Simulation summary

* BeCd5O6 (P3m1): PBEsol formation energy per atom -1.15 eV/atom
* Cd4Sb2Te (I4/mmm): HSE06 formation energy per atom 0.21 eV/atom
* RhCo$_3$ (P-6m2): MACE-MPA-0 (machine-learned potential) formation energy per atom 0.05 eV/atom
* Ti2Ta2Nb2C3 (C2/m): optB88-vdW (remark: doubtful: it includes the strain energy of another functional's geometry) formation energy per atom -0.65 eV/atom